First-principles data

Crystal; Method; Remark; Result
AlP/GaP0.375As0.625 heterojunction, (110) orientation, at the in-plane lattice constant of GaAs; HSE06 + SOC; -; "conduction band offset (GaP0.375As0.625 relative to AlP) 0.300 eV; valence band offset (AlP relative to GaP0.375As0.625) -0.800 eV; computed Eg(AlP) 2.049 eV; computed Eg(GaAs0.625P0.375) 1.548 eV"
P4mm PbTiO3(100) on P-4m2 AlInP2(100) [zincblende (110)]; r2SCAN+rVV10; -; "work of separation 1.06 J m⁻²; closest atomic contact across the interface 1.84 Å; interfacial dipole energy -1.13 eV"
BePd/3C-SiC(110) metal-semiconductor junction; r²SCAN; -; interfacial energy per unit area (γ_int) 2.55 J m⁻²
rhombohedral RbDyO2(0001)/rhombohedral Te4O9(0001) interface; r2SCAN+rVV10 with HSE06 band edges; 4f levels left out; "valence band offset (RbDyO2 relative to Te4O9) 1.97 eV; conduction band offset (RbDyO2 relative to Te4O9) 3.38 eV"
defect chalcopyrite ZnAl2Te4(100)/tetragonal K2MgH4(001) interface; r2SCAN+rVV10 with HSE06 band edges; -; "valence band offset (ZnAl2Te4 relative to K2MgH4) -1.33 eV; conduction band offset (ZnAl2Te4 relative to K2MgH4) -3.73 eV"
Fe(110) on Pt-ended PtCoO2(0001) (delafossite structure); r2SCAN+rVV10; -; "work of separation 6.00 J m⁻²; min(W_sep, 2γ_metal) 5.68 J m⁻²; Young contact angle θY 0 deg; interlayer distance at the interface 2.12 Å"
Ce(001)/VB(101) (CrB structure); r2SCAN+rVV10; -; "work of separation 3.47 J m⁻²; min(W_sep, 2γ_metal) 2.92 J m⁻²; Young contact angle θY 0 deg; interlayer distance at the interface 2.00 Å"
cubic SnF3(111) with a cubic DyH2(111) overlayer; r2SCAN+rVV10; this method failed a lab check: work of separation; work of separation 2.96 J m⁻²
ScPd2Ga on Ge(001); r2SCAN with HSE06 band edges; this method failed its lab check; "Ec − EF at the interface 0.47 eV; EF − Ev at the interface 0.18 eV"
Os/GaAs(100) metal-semiconductor junction; r²SCAN; -; interfacial energy per unit area (γ_int) 2.04 J m⁻²
rhombohedral RbErS2(0001)/cubic MgTe2(110) interface; r2SCAN+rVV10 with HSE06 band edges; 4f levels left out; "valence band offset (RbErS2 relative to MgTe2) 0.07 eV; conduction band offset (RbErS2 relative to MgTe2) 1.49 eV"
In2Se3-oct/SiH bilayer; r2SCAN+rVV10; unreliable, as it has next to no gap; "interlayer adhesion energy 8.30 meV/Å²; van der Waals gap 2.716 Å; interface dipole potential step 0.205 eV"